Computed values

We ran DFT (r2SCAN) on an In atom (bonded to 5 O and 1 H; to 6 O without the defect; 1.89 Å from the defect) at interstitial H (charge -1; as H on metal; nearest metals Zn at 1.7 Å, In at 1.9 Å, Zn at 2.5 Å, Ga at 2.9 Å and In at 3.2 Å) in amorphous phase of In-Ga-Zn-O with 5:1:3 cation stoichiometry (remark: such values missed their lab check, which had only other elements; a learned potential made the glass; usually not the lowest form at this charge) and found that its quadrupole coupling C_Q of ¹¹⁵In is -204 MHz and its field-gradient asymmetry η is 0.80.
We ran HSE06 on r²SCAN geometries on an In atom (bonded to 7 O; to 6 O without the defect; 2.78 Å from the defect) at interstitial H (charge +1; as a hydroxyl; nearest metals Zn at 2.4 Å, In at 2.7 Å, In at 2.8 Å, Zn at 2.9 Å and Ga at 3.2 Å) in amorphous phase of In-Ga-Zn-O with 1:4:1 cation stoichiometry (remark: such values missed their lab check, which had only other elements; a learned potential made the glass) and found that its quadrupole coupling C_Q of ¹¹⁵In is -326 MHz.
We ran DFT (r2SCAN) on an In atom (bonded to 5 O; to 6 O without the defect; 2.94 Å from the defect) at interstitial H (charge -1; as H on metal; nearest metals In at 1.8 Å, Ga at 2.4 Å, Ga at 2.9 Å, In at 2.9 Å and Zn at 3.0 Å) in amorphous In-Ga-Zn oxide (In:Ga:Zn = 3:2:1) (remark: such values missed their lab check, which had only other elements; a learned potential made the glass; usually not the lowest form at this charge) and found that its quadrupole coupling C_Q of ¹¹⁵In is 238 MHz and its field-gradient asymmetry η is 0.41.
We ran LAK on r²SCAN geometries on an In atom (bonded to 6 O at 2.12 to 2.33 Å) in amorphous In-Zn oxide (In:Zn = 1:2) (defect-free, quenched sample 7) (remark: such values missed their lab check, which had only other elements; a learned potential made the glass) and found that its quadrupole coupling C_Q of ¹¹⁵In is -130 MHz.
When an In atom (bonded to 5 O; 2.90 Å from the defect) at interstitial H (charge +1; as a hydroxyl; nearest metals In at 2.6 Å, Ga at 2.6 Å, Ga at 2.7 Å, In at 2.9 Å and In at 2.9 Å) in amorphous indium gallium oxide with an atomic In:Ga ratio of 3:1 is calculated with LAK on r²SCAN geometries (remark: such values missed their lab check, which had only other elements; a learned potential made the glass), the quadrupole coupling C_Q of ¹¹⁵In is -99 MHz.
When an In atom (bonded to 6 O; 2.98 Å from the defect) at interstitial H (charge -1; as a hydroxyl; nearest metals Ga at 2.3 Å, In at 2.6 Å, In at 2.8 Å, In at 2.8 Å and Ga at 3.0 Å) in amorphous phase of In-Ga-Zn-O with 3:1:2 cation stoichiometry is calculated with DFT (r2SCAN) (remark: such values missed their lab check, which had only other elements; a learned potential made the glass; it may ionize in a larger cell; metals trap two of the electrons, and in HSE06 such forms are almost never as stable as charge +1), the quadrupole coupling C_Q of ¹¹⁵In is 187 MHz and the field-gradient asymmetry η is 0.72.
We ran LAK on r²SCAN geometries on an In atom (bonded to 5 O at 2.07 to 2.34 Å) in amorphous phase of In-Ga-Zn-O with 1:3:6 cation stoichiometry (quenched structure 7, no defects) (remark: such values missed their lab check, which had only other elements; a learned potential made the glass) and found that its quadrupole coupling C_Q of ¹¹⁵In is 217 MHz.
We ran LAK on r²SCAN geometries on an In atom (bonded to 6 O; 3.86 Å from the defect) at an O vacancy holding one H (charge -1; as H on metal; the missing O was bonded to 3 In; nearest metals In at 1.8 Å, In at 2.1 Å, In at 2.4 Å, In at 3.4 Å and In at 3.6 Å) in amorphous In-Zn oxide (In:Zn = 5:1) (remark: such values missed their lab check, which had only other elements; a learned potential made the glass; it may ionize in a larger cell; metals trap two of the electrons, and in HSE06 such forms are almost never as stable as charge +1) and found that its quadrupole coupling C_Q of ¹¹⁵In is 235 MHz.
When an In atom (bonded to 5 O; to 6 O without the defect; 2.45 Å from the defect) at an O vacancy holding one H (charge +1; as H on metal; the missing O was bonded to 2 In and 1 Ga; nearest metals In at 1.9 Å, Ga at 2.0 Å, In at 2.5 Å, In at 3.4 Å and In at 3.4 Å) in amorphous indium gallium oxide with an atomic In:Ga ratio of 2:1 is calculated with LAK on r²SCAN geometries (remark: such values missed their lab check, which had only other elements; a learned potential made the glass), the quadrupole coupling C_Q of ¹¹⁵In is 291 MHz.
When an In atom (bonded to 5 O; 2.58 Å from the defect) at interstitial H (charge +1; as a hydroxyl; nearest metals In at 2.4 Å, Ga at 2.4 Å, Ga at 2.5 Å, In at 2.6 Å and In at 3.8 Å) in amorphous In-Ga oxide (In:Ga = 1:1) is calculated with DFT (r2SCAN) (remark: such values missed their lab check, which had only other elements; a learned potential made the glass), the quadrupole coupling C_Q of ¹¹⁵In is 182 MHz and the field-gradient asymmetry η is 0.42.
When an In atom (bonded to 5 O; 3.77 Å from the defect) at an O vacancy (charge 0; the missing O was bonded to 3 In; nearest metals In at 1.7 Å, In at 1.9 Å, In at 2.0 Å, In at 3.6 Å and Zn at 3.7 Å) in amorphous phase of In-Ga-Zn-O with 3:1:1 cation stoichiometry is calculated with LAK on r²SCAN geometries (remark: such values missed their lab check, which had only other elements; a learned potential made the glass), the quadrupole coupling C_Q of ¹¹⁵In is -227 MHz.
We ran HSE06 on r²SCAN geometries on an In atom (bonded to 5 O; 2.57 Å from the defect) at interstitial H (charge -1; as a hydroxyl; nearest metals In at 2.6 Å, Zn at 2.6 Å, Zn at 2.6 Å, In at 2.7 Å and In at 2.8 Å) in amorphous phase of In-Ga-Zn-O with 2:1:2 cation stoichiometry (remark: such values missed their lab check, which had only other elements; a learned potential made the glass; it may ionize in a larger cell; metals trap two of the electrons, and in HSE06 such forms are almost never as stable as charge +1) and found that its quadrupole coupling C_Q of ¹¹⁵In is 53 MHz.
When an In atom (bonded to 5 O and 1 H; to 5 O without the defect; 2.00 Å from the defect) at an O vacancy with one H 5.5 Å away (charge +1; as H on metal; the missing O was bonded to 1 In and 2 Ga; the metals nearest to the vacant site are Ga at 1.8 Å, Ga at 2.1 Å, In at 2.3 Å, Ga at 2.8 Å and Ga at 3.3 Å) in amorphous In-Ga-Zn oxide (In:Ga:Zn = 2:3:1) is calculated with HSE06 on r²SCAN geometries (remark: such values missed their lab check, which had only other elements; a learned potential made the glass), the quadrupole coupling C_Q of ¹¹⁵In is 90 MHz.
When an In atom (bonded to 5 O at 2.05 to 2.28 Å) in amorphous In-Ga-Zn oxide (In:Ga:Zn = 1:2:1) (defect-free, quenched sample 7) is calculated with r²SCAN with semicore states (remark: such values missed their lab check, which had only other elements; a learned potential made the glass), the quadrupole coupling C_Q of ¹¹⁵In is -95 MHz.
When an In atom (bonded to 5 O; to 6 O without the defect; 3.63 Å from the defect) at an O vacancy holding one H (charge +1; as H on metal; the missing O was bonded to 1 In and 3 Zn; nearest metals Zn at 2.0 Å, In at 2.2 Å, Zn at 2.3 Å, In at 3.0 Å and Zn at 3.1 Å) in amorphous indium zinc oxide with an atomic In:Zn ratio of 1:1 is calculated with DFT (r2SCAN) (remark: such values missed their lab check, which had only other elements; a learned potential made the glass; includes a lasting rearrangement of the glass), the quadrupole coupling C_Q of ¹¹⁵In is 356 MHz and the field-gradient asymmetry η is 0.09.
When an In atom (bonded to 6 O at 2.10 to 2.37 Å) in amorphous In-Ga-Zn oxide (In:Ga:Zn = 4:1:1) (defect-free, quenched sample 6) is calculated with r²SCAN with semicore states (remark: such values missed their lab check, which had only other elements; a learned potential made the glass), the quadrupole coupling C_Q of ¹¹⁵In is 244 MHz.
We ran HSE06 on r²SCAN geometries on an In atom (bonded to 6 O and 1 H; to 6 O without the defect; 2.11 Å from the defect) at interstitial H (charge -1; as H on metal; nearest metals Zn at 1.7 Å, In at 2.1 Å, In at 2.2 Å, In at 3.0 Å and In at 3.0 Å) in amorphous indium zinc oxide with an atomic In:Zn ratio of 2:1 (remark: such values missed their lab check, which had only other elements; a learned potential made the glass; usually not the lowest form at this charge; the sign means little, as η is near 1) and found that its quadrupole coupling C_Q of ¹¹⁵In is 108 MHz.
We ran DFT (r2SCAN) on an In atom (neighbours O at 2.11, 2.17, 2.23, 2.27 and 2.35 Å; H at 1.85 Å; nearest metal Ga at 3.06 Å; 1.85 Å from the defect) at interstitial H (charge -1; as H on metal; nearest metals In at 1.8 Å, In at 2.0 Å, Ga at 2.7 Å, Ga at 2.9 Å and Ga at 3.0 Å) in amorphous indium gallium oxide with an atomic In:Ga ratio of 1:2 (remark: such values missed their lab check, which had only other elements; a learned potential made the glass; usually not the lowest form at this charge) and found that its quadrupole coupling C_Q of ¹¹⁵In is 275 MHz and its field-gradient asymmetry η is 0.69.
We ran DFT (r2SCAN) on an In atom (bonded to 6 O; to 5 O without the defect; 2.98 Å from the defect) at interstitial H (charge +1; as a hydroxyl; nearest metals Ga at 2.4 Å, Zn at 2.6 Å, In at 3.0 Å, Ga at 3.1 Å and Zn at 3.3 Å) in amorphous phase of In-Ga-Zn-O with 1:3:2 cation stoichiometry (remark: such values missed their lab check, which had only other elements; a learned potential made the glass) and found that its quadrupole coupling C_Q of ¹¹⁵In is -316 MHz and its field-gradient asymmetry η is 0.67.
When an In atom (bonded to 6 O; 3.97 Å from the defect) at an O vacancy with one H 3.3 Å away (charge -1; as H on metal; the missing O was bonded to 2 Ga and 1 Zn; the metals nearest to the vacant site are Ga at 1.6 Å, In at 2.0 Å, Ga at 2.2 Å, Zn at 3.3 Å and In at 3.7 Å) in amorphous In-Ga-Zn oxide (In:Ga:Zn = 10:1:1) is calculated with LAK on r²SCAN geometries (remark: such values missed their lab check, which had only other elements; a learned potential made the glass; it may ionize in a larger cell; metals trap two of the electrons, and in HSE06 such forms are almost never as stable as charge +1; includes a lasting rearrangement of the glass), the quadrupole coupling C_Q of ¹¹⁵In is 57 MHz.
When an In atom (bonded to 6 O at 2.07 to 2.42 Å) in amorphous indium zinc oxide with an atomic In:Zn ratio of 1:5 (quenched structure 5, no defects) is calculated with r²SCAN with semicore states (remark: such values missed their lab check, which had only other elements; a learned potential made the glass), the quadrupole coupling C_Q of ¹¹⁵In is -313 MHz.
We ran LAK on r²SCAN geometries on an In atom (bonded to 6 O; 3.93 Å from the defect) at interstitial H (charge -1; as a hydroxyl; nearest metals In at 2.7 Å, In at 2.8 Å, In at 2.9 Å, In at 3.2 Å and In at 3.7 Å) in amorphous-phase In2O3 (remark: such values missed their lab check, which had only other elements; a learned potential made the glass; metals trap two of the electrons, and in HSE06 such forms are almost never as stable as charge +1) and found that its quadrupole coupling C_Q of ¹¹⁵In is 167 MHz.
When an In atom (bonded to 5 O and 1 H; to 6 O without the defect; 2.34 Å from the defect) at an O vacancy holding one H (charge +1; as H on metal; the missing O was bonded to 1 In and 3 Zn; nearest metals Zn at 1.8 Å, Zn at 2.0 Å, In at 2.4 Å, Zn at 2.5 Å and Zn at 3.0 Å) in amorphous indium zinc oxide with an atomic In:Zn ratio of 1:3 is calculated with LAK on r²SCAN geometries (remark: such values missed their lab check, which had only other elements; a learned potential made the glass), the quadrupole coupling C_Q of ¹¹⁵In is 182 MHz.
We ran r²SCAN with semicore states on an In atom (bonded to 6 O at 2.10 to 2.25 Å) in amorphous phase of In-Ga-Zn-O with 2:1:3 cation stoichiometry (quenched structure 5, no defects) (remark: such values missed their lab check, which had only other elements; a learned potential made the glass) and found that its quadrupole coupling C_Q of ¹¹⁵In is 139 MHz.
We ran LAK on r²SCAN geometries on an In atom (with a share of the trapped electrons; neighbours O at 2.14, 2.27, 2.34 and 2.42 Å; nearest metal Zn at 2.84 Å; 1.57 Å from the defect) at an O vacancy with one H 2.5 Å away (charge -1; as H on metal; the missing O was bonded to 2 In and 2 Zn; the metals nearest to the vacant site are In at 1.6 Å, In at 1.9 Å, In at 2.5 Å, Zn at 2.5 Å and Zn at 2.8 Å) in amorphous phase of In-Ga-Zn-O with 5:1:6 cation stoichiometry (remark: such values missed their lab check, which had only other elements; a learned potential made the glass; it may ionize in a larger cell; metals trap two of the electrons, and in HSE06 such forms are almost never as stable as charge +1; includes a lasting rearrangement of the glass) and found that its quadrupole coupling C_Q of ¹¹⁵In is -230 MHz and its field-gradient asymmetry η is 0.73.
When an In atom (bonded to 5 O; 3.88 Å from the defect) at an O vacancy holding two H (charge +2; as one H on metal and a hydroxyl; the missing O was bonded to 1 Ga and 2 Zn; nearest metals Ga at 1.9 Å, Zn at 2.0 Å, Zn at 2.5 Å, Ga at 3.3 Å and Zn at 3.4 Å) in amorphous phase of In-Ga-Zn-O with 1:1:2 cation stoichiometry is calculated with HSE06 on r²SCAN geometries (remark: such values missed their lab check, which had only other elements; a learned potential made the glass), the quadrupole coupling C_Q of ¹¹⁵In is 148 MHz.